Computed values

r²SCAN+D3(BJ)-ATM run on orthorhombic YLaO3, under an applied pressure of 3 GPa finished: low-frequency dielectric constant = 35.3; vs lab value: YLaO3 (Pnma): static permittivity 29 (film, La2O3 and Y2O3 combined 1:1)
r²SCAN run on BeBa2N2 (I4/mmm), uniaxial [100] strain of -0.75% (remark: doubtful) finished: low-frequency dielectric constant = 34.1
AM05 run on NaO (P63/mmc), at 4.5 GPa finished: low-frequency dielectric constant = 6.1
r²SCAN run on TiSrF6 (R-3m) finished: low-frequency dielectric constant = 14.5
r²SCAN run on Ga2MgSe3Te (P1) finished: low-frequency dielectric constant = 9.2
r²SCAN run on Ga2MgTe4 (I-4) finished: low-frequency dielectric constant = 10.2
GGA-PBEsol run on InKO2 (Pna2_1) finished: low-frequency dielectric constant = 9.1
GGA-PBEsol run on MgSrSeTe (R3m) finished: low-frequency dielectric constant = 15.1
GGA-PBEsol run on ordered Sc0.5In0.5YN2 (C2/m) finished: low-frequency dielectric constant = 49.2
r²SCAN run on TaAg2AsO6 (P-1) finished: low-frequency dielectric constant = 12.9
r²SCAN run on NaAcTe2 (P63/mmc) finished: low-frequency dielectric constant = 14.7
r²SCAN run on MgSc2SiN4 (I-42m) finished: low-frequency dielectric constant = 10.9
r²SCAN run on Lu2OSeF2 (R-3m), (11-20) biaxial strain, ε = -2% finished: low-frequency dielectric constant = 13.9
r²SCAN run on LuNaS2 (R-3m) finished: low-frequency dielectric constant = 12.1
r²SCAN run on ScAg2F5 (Immm) finished: low-frequency dielectric constant = 9.1
r²SCAN run on Be2CdSe2Te (Cmc21) finished: low-frequency dielectric constant = 9.8
r²SCAN run on KTe (Pbam), -1.6% biaxial strain in the (001) plane (remark: doubtful) finished: low-frequency dielectric constant = 12.3
r²SCAN run on VAuO3 (Cm) finished: low-frequency dielectric constant = 8.9
GGA-PBEsol run on HfIn2CdO6 (R3), fixed CdIn2GeO6 cell finished: low-frequency dielectric constant = 12.9
r²SCAN run on ordered Mg0.25Cd0.5Hg0.25S (I-42m) finished: low-frequency dielectric constant = 10.3
GGA-PBEsol run on Ti4Pt4Ge3Si (Pmm2) (remark: doubtful) finished: low-frequency dielectric constant = 23.8
r²SCAN run on GeS2 (Pna2_1) finished: low-frequency dielectric constant = 8.3
r²SCAN run on Ag2Al2S2TeSe (P1) finished: low-frequency dielectric constant = 8.6
GGA-PBEsol run on YScGa2N4 (C2/m) finished: low-frequency dielectric constant = 43.9
r²SCAN run on pyrite PtN2, uniaxial [001] strain of -1.5% finished: low-frequency dielectric constant = 18.6
r²SCAN run on CdSrF4 (I4_1/a), fixed SrZnF4 cell finished: low-frequency dielectric constant = 8.8
GGA-PBEsol run on MgSr2As2 (Cmc2_1) (remark: doubtful) finished: low-frequency dielectric constant = 15.6
GGA-PBEsol run on Na2RbSbSeS3 (Cm) finished: low-frequency dielectric constant = 9.3
r²SCAN run on Zn3Mg3S2Se2Te2 (P1) finished: low-frequency dielectric constant = 8.5
GGA-PBEsol run on SnCaN2 (I-42d) (remark: doubtful) finished: low-frequency dielectric constant = 14.3
r²SCAN run on GaNaSeTe (I2_12_12_1) finished: low-frequency dielectric constant = 9.2
r²SCAN run on Rb3K3OTe2 (Fmm2) finished: low-frequency dielectric constant = 9.4